First-principles data

gas-phase dissociation GaEtCl → GaCl + C2H5; CCSD(T)//ωB97X-D3(BJ) (remark: not checked against measurements); BDE(0 K) 0.67 eV
the gas-phase dissociation Mg(OMe) → Mg + OCH3; r2SCAN-D4//ωB97X-D3(BJ) (remark: not checked against measurements); BDE(0 K) 2.57 eV
reaction SeO(OH)(g) → Se(OH)(g) + O(g); CCSD(T)//ωB97X-D3(BJ) (remark: not checked against measurements); BDE(0 K) 4.11 eV
reaction SO2F2(g) → SO2F(g) + F(g); CCSD(T)//ωB97X-D3(BJ) (remark: not checked against measurements); BDE(0 K) 4.54 eV
vapor-phase AsH(NH2) splitting into neutral AsH and NH2 fragments; r2SCAN-D4//ωB97X-D3(BJ) (remark: not checked against measurements); BDE(0 K) 2.66 eV
reaction TiOF(g) → TiF(g) + O(g); B2GP-PLYP-D3(BJ)//ωB97X-D3(BJ) (remark: not checked against measurements); BDE(0 K) 6.95 eV
reaction GeClBr3(g) → GeClBr2(g) + Br(g); r2SCAN-D4//ωB97X-D3(BJ) (remark: not checked against measurements); BDE(0 K) 3.03 eV
gas-phase dissociation Co(C2Me2)(CO)(NO) → Co(CO)(NO) + MeC≡CMe, C2Me2: 2-butyne; B2GP-PLYP-D3(BJ)//ωB97X-D3(BJ) (remark: not checked against measurements); BDE(0 K) 1.60 eV
gas-phase dissociation GaMe2I → GaMeI + CH3; r2SCAN-D4//ωB97X-D3(BJ) (remark: not checked against measurements); BDE(0 K) 2.87 eV
gas-phase dissociation Nb(O)Me2 → NbMe2 + O; B2GP-PLYP-D3(BJ)//ωB97X-D3(BJ) (remark: not checked against measurements); BDE(0 K) 7.96 eV
reaction MoCl3I(g) → MoCl2I(g) + Cl(g); PBE0-D3(BJ)//ωB97X-D3(BJ) (remark: not checked against measurements); BDE(0 K) 3.48 eV
reaction SiBr3I(g) → SiBr2I(g) + Br(g); CCSD(T)//ωB97X-D3(BJ) (remark: not checked against measurements); BDE(0 K) 3.68 eV